At the PBEsol on HSE06 geometries level, V$_{Ga}$ in 3C-GaP (charge -2, spin 1/2, about C3v symmetry, nucleus: P with 4 Ga at 2.36 to 2.39 Å, 3.83 Å from the atom with the most spin, mean of 3 alike) (remark: the isotropic part lacks core polarization; in a test radical the isotropic part was over 25% off the all-electron value) shows an isotropic ³¹P hyperfine coupling constant of 37.3 MHz and a ³¹P anisotropic hyperfine coupling constant b (A∥ = a + 2b) of 16.3 MHz.